Computed values

1. amorphous mixed oxide of indium, gallium and zinc in the atomic proportions 1:4:1, O atom (bonded to 1 In and 2 Ga at 1.85 to 2.14 Å), melt-quench model no. 7, without defects: DFT-r2SCAN (remark: such values missed their lab check; a learned potential made the glass) quadrupole coupling C_Q of ¹⁷O 5.28 MHz, field-gradient asymmetry η 0.22